{"compound": "KTaTe2", "space_group": "P63/mmc", "system": "temperature: 300, doping: 19", "method": "r²SCAN", "p-type complexity factor N_v*K* at 300 K and p = 10¹⁹ cm⁻³": 5.3, "p-type PF_max (300 K, τ = 10 fs) [μW/(cm K²)]": 15.3, "p-type PF_max (best axis, 300 K, τ = 10 fs) [μW/(cm K²)]": 20.7, "thermoelectric power factor (PF) anisotropy ratio, best/worst axis, with hole doping optimised for the best axis (T = 300 K)": 4.2}